With r²SCAN, we obtain for orthorhombic Pb2Pd3As [#36] an energy of formation of -0.4 eV/atom.
Calculations on PrCoO3 [Pnma] with r²SCAN+U yield an energy of formation of -2.5 eV/atom.
With r²SCAN+U, we obtain for monoclinic Mn3SiO8 [#15] an energy of formation of -2.1 eV/atom.
With r²SCAN, we obtain for monoclinic WAlSr3N5 [#12] an energy of formation of -1.2 eV/atom.
With r²SCAN+rVV10, we obtain for monoclinic HfInYTe5 [#11] an energy of formation of -1.0 eV/atom.
With r²SCAN, we obtain for tetragonal Al2PdFe [#123] an energy of formation of -0.6 eV/atom.
With r²SCAN+rVV10, we obtain for trigonal FeSe2 [#164] an energy of formation of -0.3 eV/atom. Measurements on FeSe2 (phase not stated) find a formation enthalpy of -108.7 kJ/mol (298.15 K, derived from measured decomposition enthalpy at 857 K, decomposition calorimetry).
Calculations on monoclinic GeSbSe4 [#12] with r²SCAN+rVV10 yield an energy of formation of -0.2 eV/atom.
With r²SCAN+U, we obtain for orthorhombic MoMn2O6 [#41] an energy of formation of -1.9 eV/atom.
Calculations on Ti6VTc3O20 [I41md] with r²SCAN+U yield an energy of formation of -2.7 eV/atom.
Calculations on monoclinic AgSbTe [#14] with r²SCAN+rVV10 yield an energy of formation of 0.0 eV/atom.
With r²SCAN, we obtain for orthorhombic FeCrGe [#57] an energy of formation of 0.0 eV/atom.
Calculations on defect stannite Ga2ZnSe4 with HSE yield an energy of formation of -0.8 eV/atom.
With r²SCAN+rVV10, we obtain for cubic Au3V [#221] an energy of formation of 0.0 eV/atom.
Calculations on orthorhombic Au4YP2F [#65] with r²SCAN+rVV10 yield an energy of formation of -0.9 eV/atom.
With r²SCAN, we obtain for Ti2Mo3Al5 [R-3m] an energy of formation of -0.2 eV/atom.